First-principles data

r2SCAN meta-GGA gives BaPb2SnTe4 in P2/m, no. 10 a mean distance from the Ba site to its 6 nearest neighbours of 3.408 Å.